* TiHf2TaSi4 in Pmmm: MACE-MPA-0 (machine-learned potential) volume per atom 16.4 Å³ per atom
* W4Se5Te3 in P3m1, -1% uniaxial strain parallel to [1-100]: SevenNet-0+D3(BJ) (machine-learned potential) volume per atom 21.7 Å³ per atom